Crystal & System & Method & Result \\
\hline
intermediate in the insertion WO$_2$Cl$_2$(g) + GeH$_2$(g) → WO$_2$(GeH$_2$Cl)Cl(g) & singlet, with both the reactant and the product bonds & ωB97X-D3(BJ) & r_W–Cl (bond cleaved in the reaction) 2.60 Å; Mayer bond order (MBO) of the W–Cl bond cleaved during the reaction 0.43; W–Ge separation for the bond created by the reaction 2.55 Å; W-Ge Mayer bond order (bond formed by the reaction) 0.77; Ge–Cl separation for the bond created by the reaction 2.28 Å; Ge-Cl Mayer bond order (bond formed by the reaction) 0.73 \\
the reactant complex of the gas-phase protolysis WCl5 + H2O2 → W(OOH)Cl4 + HCl & doublet & ωB97X-D3(BJ) & r_W–Cl (bond cleaved in the reaction) 2.35 Å; Mayer bond order (MBO) of the W–Cl bond cleaved during the reaction 0.96; r_H–O (bond cleaved in the reaction) 0.98 Å; Mayer bond order (MBO) of the H–O bond cleaved during the reaction 0.92; W–O separation for the bond created by the reaction 2.29 Å; W-O Mayer bond order (bond formed by the reaction) 0.37 \\
vapor-phase ligand metathesis of WO$_2$Cl$_2$ with SiH$_2$I$_2$ giving WO$_2$ClI and SiH$_2$ClI & - & ωB97X-D3(BJ) & bond length r(W–Cl) (reactant 1, reacting bond) 2.25 Å; Mayer bond index for the W-Cl bond that reacts in the first reactant 1.09; W Hirshfeld charge (first reactant) 0.78 e; length of the reacting Si–I bond in the second reactant 2.41 Å; second-reactant Mayer bond order for the Si–I bond that undergoes reaction 1.18; silicon partial charge in reactant 2 (Hirshfeld scheme) 0.24 e \\
gas-phase proton-transfer reaction WOCl$_3$F + HF → WOCl$_2$F$_2$ + HCl & - & ωB97X-D3(BJ) & bond length r(W–Cl) (reactant 1, reacting bond) 2.28 Å; Mayer bond index for the W-Cl bond that reacts in the first reactant 1.10; W Hirshfeld charge (first reactant) 0.76 e; length of the reacting H–F bond in the second reactant 0.93 Å; second-reactant Mayer bond order for the H–F bond that undergoes reaction 0.97 \\